Computed values

An N atom (in C16H40N4Ta, which has no bond to the surface; bonded to H, 2 C and Ta; donating an H bond to O) of reacted Ta(NtBu)(NEt2)3 (turned into C16H40N4Ta (with H from the slab, with no bond to the surface)) on OH/NH-terminated β-Si3N4(0001) with 6.0 OH nm⁻² and 6.0 NH nm⁻² (adsorbed at a surface density of 0.67 × 10¹⁴ per cm²) was studied in r²SCAN+rVV10 (remark: the surface is metastable, as it has a lower form; other products may be lower), where its nitrogen–hydrogen bond length equals 1.07 Å, its nitrogen–carbon bond length equals 1.49 Å, its nitrogen–tantalum bond length equals 2.17 Å, its d(H···O) of the donated H-bond equals 1.55 Å and its height z (z = 0 at the top heavy atom of the adsorbate-free surface) equals 2.2 Å.